We ran HSE06 on HfTiMoNi (space group P4mm) and found that its density of states within about 0.4 eV of the Fermi level is 0.617 states/eV per atom.
We ran PBEsol on Cs4HF2Br (space group Pmmm) and found that its hole mass (harmonic mean over directions) is 1.181 m_e and its highest zone-centre vibration of the computed cell is 680.2 cm⁻¹.
We ran HSE03 on the orthorhombic InPoRb(110) surface (space group Cmcm, orthorhombic) (8.9 Å film) (remark: doubtful: this k-mesh is coarse for a metal) and found that its electron affinity is 3.65 eV.
When rhombohedral CoGeO6Tl2 (space group R3, rhombohedral) is calculated with HSE06, the largest spin moment on one atom is 2.722 μB.
We ran PBEsol on DyPd2Sn (space group Fm-3m) and found that its density of states within about 0.4 eV of the Fermi level is 1.794 states/eV per atom, its spin polarisation near the Fermi level is -72.57 % and its largest spin moment on one atom is 4.750 μB. Experimentally, DyPd2Sn (Fm-3m) has an ordered moment of 6.7 μB (L2_1 (Heusler), for Dy).
We ran HSE06 on a Bi-on-Sb substitution (site 2 of 2) in rhombohedral AsB5P2Sb2 (space group R3m, rhombohedral) (1 in 6) (remark: doubtful: it includes the strain energy of another functional's geometry) and found that its substitution energy is 1.32 eV.
When trigonal Zr2Pd4ZnAl intermetallic (space group P-3m1, trigonal) is calculated with r2SCAN, the energy of formation is -0.77 eV/atom.
When tetragonal Br5Cs2ITi (space group I4mm, tetragonal) is calculated with GW (G₀W₀@r2SCAN), the calculated widest gap near the Fermi level is 3.321 eV and the calculated gap between filled and empty levels is 3.321 eV.
When trigonal Ag2Cu3In intermetallic (space group P3m1, trigonal) is calculated with vdW-DF2, the density of states within about 0.4 eV of the Fermi level is 0.307 states/eV per atom.
When trigonal La10ZnAgPb6 intermetallic (space group P-31m, trigonal) is calculated with SevenNet-0 (machine-learned potential), the volume is 32.6 Å³/atom.
We ran LDA on a (110)-oriented surface of cubic CrIrAl2 intermetallic (space group Fm-3m, cubic) (4.2 Å film) and found that its net moment is 0.98 μB/atom.
When the (001) surface of K2NiF4-type K2CoF4 (space group I4/mmm) (6.5 Å film) is calculated with LDA, the work function is 2.74 eV.
We ran r2SCAN on Sr3As2P (space group P-62m) and found that its volume is 30.1 Å³/atom.
We ran r2SCAN+D3(BJ) on Cu7BiO12 (space group Im-3) and found that its density of states within about 0.4 eV of the Fermi level is 0.366 states/eV per atom.
We ran PET-OMat-S (machine-learned potential) on hexagonal barium rhodium silicide BaRh6Si4 (space group P-6m2, hexagonal) and found that its elastic constant C44 is 92.25 GPa and its Poisson's ratio (Hill average) is 0.298.
When rhombohedral Ge4SSe4Sn (space group R3m, rhombohedral) is calculated with PET-OMAD-S (machine-learned potential), the lowest optical phonon at the zone centre (negative if imaginary) is 43.83 cm⁻¹.